First-principles data

Compound  Theory  Remark  d(C–Mo) to the nearest neighbour at q = -2 [Å]  q_Bader(C), charge state -2 [e]
Nb on Mo's site beside C on S's site in free-standing monolayer 2H-MoS2  DFT-HSE06  such sites, shapes and spins missed their lab check  2.02  -1.00